First-principles data

According to PBE, A15 Nb3Pt (space group Pm-3n) (at 8 GPa) has a lowest q = 0 optical phonon frequency ν_opt (minus sign if imaginary) of 72.07 cm-1.
At the PBEsol level, InAlS₃ (space group P6₃/mmc, hexagonal) shows a lowest q = 0 optical phonon frequency ν_opt (minus sign if imaginary) of -36.38 cm-1.
At the PET-OMat-S (machine-learned potential) level, HfTa₂Mo₃C₆ (space group Pm, monoclinic) shows a lowest q = 0 optical phonon frequency ν_opt (minus sign if imaginary) of 33.12 cm-1.
According to Stillinger-Weber (force field), ordered Cd₀.₂₅Hg₀.₇₅Se₀.₅Te₀.₅ (space group Pm, monoclinic) has a lowest q = 0 optical phonon frequency ν_opt (minus sign if imaginary) of 41.71 cm-1.
According to PBEsol, matlockite PbFCl has a lowest q = 0 optical phonon frequency ν_opt (minus sign if imaginary) of 43.63 cm-1.
At the LDA level, t-HfO₂ (+2% uniaxial strain along [001]) shows a lowest q = 0 optical phonon frequency ν_opt (minus sign if imaginary) of 99.29 cm-1.
At the PBE level, 2H-LiNbS2 (space group P63/mmc) (at 4 GPa) shows a lowest q = 0 optical phonon frequency ν_opt (minus sign if imaginary) of 66.08 cm-1, a mean electronic dielectric constant ε∞ of 12.15 and a direction-averaged n(0) of 3.485.
At the PET-OMat-S (machine-learned potential) level, TiCrC₂ (space group R3̄m, rhombohedral) (-3.6% uniaxial strain along [0001]) shows a lowest q = 0 optical phonon frequency ν_opt (minus sign if imaginary) of 159.0 cm-1.